First-principles data

formula & symmetry & system & method & E_surf [J/m2] \\
\hline
Ag8Ru8O27 & R3m & (0001) surface & r2SCAN & 0.91 \\
NiCu16ZnGe6 & Pm & (10-1) surface, no spin & r2SCAN & 1.12 \\
KSnCl3 & Pnma & (010) surface & r²SCAN+rVV10 & 0.13 \\
Zr2CoRu & Fm-3m & (331) surface & r2SCAN & 2.18 \\
CuSn2As3 & Cc & (100) surface & r²SCAN+rVV10 & 0.78 \\
PtCuAl4 & P4/mmm & (100) surface & r2SCAN & 1.50 \\
Bi3Al3W2Se13 & P312 & (0001) surface & r²SCAN+rVV10 & 0.12 \\
Ni2Ge & P-62m & (11-21) surface, spin-restricted & PBEsol & 1.63 \\
KAu4In6 & P-6m2 & (11-20) surface & r2SCAN & 0.57 \\
Mo3Ni20B6 & Fm-3m & (311) surface, spin-restricted & PBEsol & 2.84 \\
CdZnO2 & Pna2_1 & (210) surface & r2SCAN & 1.02 \\
CaMgSnS4 & P2/m & (10-1) surface & r²SCAN+rVV10 & 0.57 \\
LaN & P4/nmm & (100) surface & r²SCAN+rVV10 & 0.79 \\
Ti3SeS & P4/nmm & (001) surface & r²SCAN+D4 & 0.17 \\
BeAl2SiO6 & Pmna & (111) surface & r2SCAN & 1.72 \\
Hf2MnIr & Fm-3m & (211) surface, spin-restricted & r2SCAN & 2.83 \\